Computed values

Calculations on a surface Ir atom (bonded to 9 Ir, and to F of the adsorbate; level with the adsorbate-free surface's top heavy atom) beside reacted SF4 (split into F3S (on Ir) and F (on Ir)) on clean Ir(111) (adsorbate coverage of 0.98 per nm²) with RPBE ΔSCF on r2SCAN+rVV10 geometries (remark: its lab check passed, but had no case like this; other products may be lower) yield an Ir 4f7/2 core-electron binding energy (CEBE) from E_F on a scale anchored to one measured line of 60.95 eV and a binding energy offset of the iridium 4f7/2 photoemission peak from the substrate's own peak of 0.15 eV.